Ga4BP5 in R3m / r2SCAN+D3(BJ) / hole effective mass (harmonic mean over directions) 0.236 m₀
monoclinic Pb5SrTe6 in C2/m / DFT-PBEsol / hole effective mass (harmonic mean over directions) 0.185 m₀
trigonal Ba2CoO2S2Zn in P3m1 / WC / hole effective mass (harmonic mean over directions) 1.266 m₀ / largest on-site spin moment 2.259 μB
α-La2O6W, (001) in-plane biaxial strain of -2.25%, no out-of-plane cell relaxation / rev-vdW-DF2 (remark: doubtful) / hole effective mass (harmonic mean over directions) 2.378 m₀